DFT results

| crystal | space group | system | functional | remark | result | measured |
|---|---|---|---|---|---|---|
| single nickel solute atom on a substitutional site 2.2 Å below the (111) surface of rhodium | - | - | rev-vdW-DF2 | this method missed its lab check on pure metals | Ni-for-Rh replacement energy (reference states: ferromagnetic solid for Ni, elemental solid for Rh) 0.16 eV; energy of segregation from the corresponding site 4.3 Å deep to this site (negative if favorable) -0.12 eV | - |
| low-density a-InGaZnO4 (ρ = 5.24 g/cm³) | - | O atom (bonded to 3 Ga; 3.61 Å from the defect) at interstitial H (charge -1; as a hydroxyl; nearest metals In at 2.6 Å, In at 2.6 Å, Ga at 2.7 Å, Ga at 2.8 Å and In at 2.8 Å) | HSE06 on r2SCAN geometries | such values missed their lab check; a learned potential made the glass; metals trap two of the electrons, and in HSE06 such forms are almost never as stable as charge +1 | ¹⁷O C_Q 4.73 MHz | - |
| gaseous RuF(NH2) | - | name: amidofluororuthenium | ωB97M-V//ωB97X-D3(BJ) | spin-contaminated | cation energy change on optimisation from the neutral molecule's geometry -0.24 eV | - |
| α-Ti | P6_3/mmc | - | DFT (r2SCAN) | the lattice has imaginary phonons at 295 K in one or more functionals | cell length a 2.936 angstrom; length of lattice vector c 4.638 angstrom | a = 2.95 Å (α, 298 K) |
| amorphous form of Ga2O3 | - | hydroxyl's O at interstitial H (charge +1) | r2SCAN with a full core hole | such values missed their lab check; a learned potential made the glass; some sites include a lasting rearrangement of the glass | O K-edge XANES centroid energy (max. of 16 sites, range 528–548 eV, broadening 1 eV, calibrated to the expt. ZnO peak) 540.06 eV; 1σ width of the distribution of O K-edge spectral centroids over 16 absorbing sites 0.20 eV; shift in the O K-edge absorption threshold from that of the same atom with no defect, average of 16 sites 1.67 eV; shift in the O K-edge onset energy relative to the same atom in the defect-free structure, lowest value among 16 sites 0.93 eV; shift of the O K-edge absorption threshold with respect to the same atom in the absence of the defect, maximum across 16 sites 2.73 eV; 1σ width of the distribution of O K-edge absorption onset shifts over 16 sites 0.45 eV | - |
| ZrO2:Mg (Pca2₁, 3.12% cation-site substitution, 1.56% of O sites vacant for charge balance) | - | (111) epitaxial film, 0% biaxial strain, alloy modeled by one Zr31MgO63 SQS, polarization reversal of 32 formula units along the lowest path found without constraints | DFT (LDA) | not checked against measurements; its saddle is one of uniform reversal | polarization switching barrier 22.9 meV per formula unit | - |
| planar defect with a translation vector near [0.65 -0.65 0.5] derived from the (1 1 0) anti-phase boundary of shift 1/2[1 -1 1] in OsAl with the CsCl structure | - | - | PBEsol + Landauer transport | the same calculation in r2SCAN missed its lab check on pure metals' clean boundaries; it slid to another displacement vector as it relaxed | RA 1.37 fΩ m²; average reflection probability R 65.3 %; area-normalised Landauer conductance, G/A 0.4762 ×10¹⁵ S/m² | - |
| ZrO2:Ba (Pca2₁, 3.12% cation-site substitution, 1.56% of O sites vacant for charge balance) | - | uniform cation-plane-crossing switching path through Pbcm (oxygen crosses), (111) film, ε_biax = +3%, one quasirandom Zr31BaO63 cell | DFT-PBEsol | not checked against measurements | polarization switching barrier 149.5 meV per formula unit; relative energy of the reversed state (initial state = 0, dopants not redistributed) 0.2 meV per formula unit; P_s along c (ΔP/2) 73.2 μC/cm² | - |
| GaAs | F-43m | pure shear stress on the (111) plane in the [11-2] direction | DFT (r2SCAN) | - | strain perpendicular to the slip plane at a shear strain of 42% -1.5 %; strain perpendicular to the slip plane at a shear strain of 45.5% -2.0 % | - |
| F at the Σ13 (31-40)[0001] symmetric tilt grain boundary in hcp Ru | - | one solute atom per 0.83 nm² | DFT (r2SCAN) | this method missed its lab check | minimum segregation energy over all sites, relative to a substitutional site in bulk Ru (negative if bound) -1.95 eV | - |
| gaseous SiHClI2 | - | name: chlorodiiodosilane | CCSD(T)//ωB97X-D3(BJ) | not checked against measurements | adiabatic IE with rearrangement upon ionization 9.41 eV; adiabatic electron affinity (AEA) 1.26 eV; first VDE of the corresponding monoanion 2.51 eV | - |
| Σ43 (761)[-111] symmetric tilt grain boundary in diamond-cubic Si | - | - | hybrid DFT (HSE06) | not checked against measurements; may depend on the cell's size | separation work 2.88 J/m² | - |
| amorphous oxide with a metal composition of In:Ga:Zn = 2:1:3 | - | O atom (bonded to 2 In and 2 Zn at 2.01 to 2.23 Å) (the higher in coupling of 2 such), sample 2, generated by quenching, no defect introduced | HSE06 on r2SCAN geometries | such values missed their lab check; a learned potential made the glass | ¹⁷O C_Q 3.60 MHz | - |
| monoclinic ZrO2 | P21/c | As on Zr's site, charge -2, spin 1/2, about C1 symmetry, nucleus: O with 3 Zr at 2.05 to 2.16 Å, 2.91 Å from the atom with the most spin | hybrid DFT (HSE06) | this charge is never the stable one | ¹⁷O principal hyperfine coupling constant (smallest in magnitude) -10.3 MHz; oxygen-17 hyperfine interaction tensor eigenvalue with the middle absolute value -10.4 MHz; ¹⁷O principal hyperfine coupling constant (largest in magnitude) -13.8 MHz; A_iso^core(¹⁷O) 0.58 MHz | - |
| gaseous SiCl3 | - | name: silicon trichloride | r2SCAN-D4//ωB97X-D3(BJ) | not checked against measurements | ionisation energy (vertical) 9.18 eV; electron affinity (vertical) 1.66 eV; first VDE of the corresponding monoanion 3.49 eV | - |
| regular Si-N bond near the interface of Si3N4 on Si(001) | - | 0.5 Å into the Si from interface 1, total charge 0, reaction: Si-N + H2O → Si-OH + H-N | HISS | one path at one site in one model; the start is hardly a minimum; not checked against measurements | initial-state energy on the reaction path, measured from the bare neutral site and isolated H2O 0.87 eV | - |
| Ge | Fd-3m | ordered alloy formed by replacing 1 out of every 16 Ge atoms with Ti, cell formula Ge15Ti, SG F-43m, charge 0, tensile axis [111], other σ_ij = 0 | DFT (r2SCAN) | - | E_strain at tensile strain ε = 1% 0.9 meV per atom; E_strain at tensile strain ε = 2.5% 5.2 meV per atom; E_strain at tensile strain ε = 5% 20.3 meV per atom; E_strain at tensile strain ε = 7.5% 44.2 meV per atom; E_strain at tensile strain ε = 10% 75.5 meV per atom; E_strain at tensile strain ε = 12.5% 112.7 meV per atom | - |
| *C2H6 → *C2H5 + *H over Mo(110) | - | - | rev-vdW-DF2 | - | stretched C-H bond length in the TS geometry (bond breaking) 1.53 angstrom; ν_imag of the transition state (magnitude, slab frozen) 878 cm⁻¹; net Bader charge of the adsorbate at the transition state -0.41 e; zero-point energy correction to the forward activation energy -0.16 eV | - |
| wurtzite AlN with 4.17% Li and 4.17% V on the cation sublattice | - | 0 GPa, Al44Li2V2N48 quasirandom supercell, single configuration | hybrid DFT (HSE06) | - | static dielectric constant perpendicular to c at fixed strain 8.50; c-axis static dielectric constant, strain-clamped 10.54 | - |
| amorphous In-Ga-Zn oxide (In:Ga:Zn = 1:3:2) | - | In atom (with a share of the trapped electrons; neighbours O at 2.12, 2.18, 2.38 and 2.42 Å; nearest metal Ga at 2.64 Å; 2.2 Å from the defect) at an O vacancy holding one H (charge -1; as H on metal; the missing O was bonded to 1 In and 3 Ga; nearest metals Ga at 1.8 Å, Ga at 2.2 Å, In at 2.2 Å, Ga at 2.4 Å and Ga at 3.0 Å) | HSE06 on r2SCAN geometries | such values missed their lab check, which had only other elements; a learned potential made the glass; metals trap two of the electrons, and in HSE06 such forms are almost never as stable as charge +1; includes a lasting rearrangement of the glass | C_Q(¹¹⁵In) -331 MHz; asymmetry parameter η of the electric field gradient tensor 0.68 | - |
| gaseous Zn(OSiMe3)⁺ | - | singlet, rearranged, cation of: (trimethylsiloxo)zinc | ωB97X-D3(BJ) | - | zero-point energy 3.110 eV | - |
| V_O near the a-HfO2/a-InGaZn4O7 interface | - | a-InGaZn4O7 side, 0.6 Å from interface 1, local coordination 1 Ga + 1 Hf + 1 Zn | hybrid DFT (HSE06) | one site in one model; shallow levels aren't counted; a nearby site is lower; a lower state of another sort isn't counted; includes a wider rearrangement of the stack; a lower structure may be missing | only stable charge state within the gap of amorphous InGaZn4O7 2 e | - |
| non-crystalline SiO2 with 4.1 surface OH groups per square nanometer | - | reaction Ru(tmm)(CO)3 → Ru(tmm)(CO)2* + CO (Ru(tmm)(CO)3 = tricarbonyl(trimethylenemethane)ruthenium) at a full inhibitor layer of butyl(dimethylamino)dimethylsilane (bound by SiMe2(nBu)(NMe2) + H* → SiC6H15* + C2H7N; 2.1 per nm²), less one molecule per cell,, lateral cell area 1.45 nm², under 10 Pa of gas | transition-state theory on ωB97M-V//r2SCAN+rVV10 | not checked against measurements; one patch of a glass that a learned potential made; the slab has a lower form; with estimated vibrations | log10 of the net rate per site in s⁻¹ at 150 °C, for this reaction in the absence of competing ones -14.7; log10 of the net rate per site in s⁻¹ at 250 °C, for this reaction in the absence of competing ones -12.2; log10 of the net rate per site in s⁻¹ at 350 °C, for this reaction in the absence of competing ones -10.5 | - |
| TaN | P-6m2 | W impurity, chemical-potential range limited by precipitation of the pure elements or by vacancies forming spontaneously, without other compounds as competing phases | RPBE on r2SCAN geometries | not checked against measurements | equilibrium interstitial diffusion activation energy Q in the Ta-rich limit, measured from its lowest-energy site 13.75 eV; equilibrium interstitial diffusion activation energy Q in the N-rich limit, measured from its lowest-energy site 15.64 eV | - |